DFT results

ScVO4 in Cmcm; r²SCAN+D3(BJ) (remark: doubtful); m_h* (harmonic average over directions) 1.991 m_e
ordered Cd0.25Hg0.25Zn0.5Te in I-4; PET-OMAD-S (machine-learned potential); G_VRH 17.26 GPa; VRH Young's modulus 45.77 GPa; single-crystal elastic constant C11 58.27 GPa; single-crystal elastic constant C12 37.22 GPa; single-crystal elastic constant C13 36.61 GPa; single-crystal elastic constant C33 56.48 GPa
ordered Cs0.5Na0.5MgAs in P4mm; LDA; atomic volume 27 Å³/atom
Ga2In3N5 in R3m; r²SCAN; atomic volume 14 Å³/atom
Lu2NbBiO8 in C2; HSE06; computed electronic band gap 3.0 eV
Sc2WB6 in P6/mmm; HSE06; DOS within ~0.2 eV of E_F 0.096 states/eV per atom
TaMoW8 in P-1; r²SCAN; lowest zone-center optical phonon frequency (negative if imaginary) 134.4 cm⁻¹
Rb2AuCuSe2 in C2/m, uniaxial strain ∥ [001]: -1%; r²SCAN+D3(BJ)-ATM+SOC; strain-induced change in total energy 0.480 meV/atom; σ (uniaxial, tension positive) -0.460 GPa